Simulation summary

| crystal | symmetry | case | functional | calculated band gap Eg [eV] | measured |
|---|---|---|---|---|---|
| TaCo4Al5 | P4/mmm | +1% biaxial strain in the (001) plane | HSE06 | 0.00 | - |
| monoclinic SrCaSnPbTe4 | P2/m, no. 10 | uniaxial strain ∥ [010]: +3%, transverse dimensions constant | HSE06 | 1.71 | - |
| trigonal Ta2MoS4Te2 | P3m1, no. 156 | - | HSE06+D3(BJ) | 0.00 | - |
| triclinic C12H12Br4CuN2 | P-1, no. 2 | under 2 GPa | r²SCAN | 0.00 | - |
| cubic CsVBr6 | F-43m, no. 216 | - | HSE06 | 1.37 | - |
| Co2NiSn | P4/mmm | on the lattice of Co2NiGa | HSE06 | 0.00 | - |
| CdHg3Te4 | I-42m | -2% biaxial strain in the (100) plane | r2SCAN+rVV10 | 0.00 | - |
| triclinic C6H10Cl4N4Pt | P-1, no. 2 | - | HSE06+D3 | 3.87 | - |
| orthorhombic Fr3KBr4 | Cmmm, no. 65 | uniaxial strain ∥ [010]: +3% | DD-r2SCANH | 6.65 | - |
| tetragonal TaW4Mo5 | P4/mmm, no. 123 | - | HSE12 | 0.00 | - |
| monoclinic CuTa2W5 | Pm, no. 6 | - | HSE03 | 0.00 | - |
| K2RbAsF6 | Fm-3m | - | HSE06 | 5.00 | - |
| orthorhombic ordered HgSn0.5Si0.5P2 | Aem2, no. 39 | - | CAM-B3LYP | 3.18 | - |
| rhombohedral TlPbBr3 | R-3c, no. 167 | - | HSE06 | 3.07 | - |
| Sb2Si3S9 | P63/m | -2% biaxial strain in the (0001) plane | DD-PBE0 | 2.81 | - |
| monoclinic VMo2PtS8 | P2/m, no. 10 | - | r2SCAN+rVV10 | 0.00 | - |
| HfZrSnSe6 | R3 | - | vdW-DF2 | 0.16 | - |
| orthorhombic FeCo2B | Pnma, no. 62 | - | BEEF-vdW | 0.00 | - |
| trigonal ordered Mg0.5Zn1.5RhSi | P3m1, no. 156 | - | HSE06 | 0.00 | - |
| orthorhombic CdPbMg2O4 | Pmm2, no. 25 | - | HSE06 | 2.15 | - |
| rhombohedral strontium hexafluoroplumbate | R-3, no. 148 | - | rev-vdW-DF2 | 2.98 | - |
| Ga2BN3 | Imm2 | - | DD-RSH-CAM | 4.59 | - |
| CuAu-type copper indium sulfide | - | (001) in-plane biaxial strain of +1.6%, no out-of-plane cell relaxation | PBE0 | 1.16 | unstrained CuInS2 (chalcopyrite): band gap 1.5 eV (direct, rounded value) |
| FePt2Pd | Pmmm | - | HISS | 0.00 | - |